When MgHfTiO5 (Cmc21) is calculated with DFT-PBEsol, the 50th-percentile optical transition energy is 7.390 eV.

We ran DFT-PBEsol on Co2MoTi3Si3 (No. 38) and found that its bulk modulus B0 is 198 GPa.

When HgCdAg2Rb2Se4 (No. 21) is calculated with DFT (LDA) (remark: doubtful: it includes the strain energy of another functional's geometry), the alloy formation enthalpy from the I-4m2 parent compounds RbAgHgSe2 and RbAgCdSe2 is 0.912 meV/atom.

When Zn_In in In4NiPd (No. 69) (on 1 of 16 sublattice sites) is calculated with DFT-HSE06, the DOS within ~0.4 eV of EF is 0.342 states/eV per atom.

When Si_N (6-fold site) in TiCaN2 (No. 59) (on 1 of 16 sublattice sites) is calculated with DFT-r2SCAN, the a is 3.926 Å, the b is 3.679 Å, the cell parameter along the c axis is 7.752 Å, the average distance from the dopant site to its nearest neighbor is 2.380 Å and the ΔV_atom/V_atom is 4.781 %.

We ran SevenNet-l3i5 (machine-learned potential) on Mn_Ti in Pd5Ti2 (No. 2) (on 1 of 8 sublattice sites) and found that its ΔE_sub is 1.1 eV.

We ran DFT-r2SCAN on a (10-10) slab of Mg2Ge (magnesium germanide) (No. 189) (6.2-Å-thick slab) and found that its work function is 4.0 eV.

When GaAlSbAs (No. 65) is calculated with DFT-HSE06, the average distance between Ga and its 4 nearest neighbours is 2.584 Å.

We ran r2SCAN+D3(BJ) on a 2D slab of H3CdSI3 (No. 1) (1L) and found that its CBM effective mass is 0.44 m₀.

We ran DFT-PBEsol on Si_Ge in Hf3GeO8 (No. 121) (on 1 of 4 sublattice sites) and found that its ΔE_sub is -3.0 eV.

We ran DFT-HSE06 on Cu substituting for Ru (site 4 of 10) in MoRu5Co (P3m1) (10% Cu) and found that its DOS within ~0.4 eV of EF is 0.658 states/eV per atom and its max. atomic spin moment ms is 2.261 μB.

When Ga substituting for Si in akimotoite (MgSiO3) (R-3) (1 in 8) is calculated with DFT-HSE06, the computed widest band gap in the vicinity of the Fermi level is 7.136 eV, the computed energy gap between occupied and unoccupied states is 0.000 eV, the total magnetization of the cell is 1 μB and the max. atomic spin moment ms is 0.124 μB. In experiments on undoped MgSiO3 (enstatite, Pbca), the band gap is 8.8 eV (300 K, normal-incidence specular reflectance).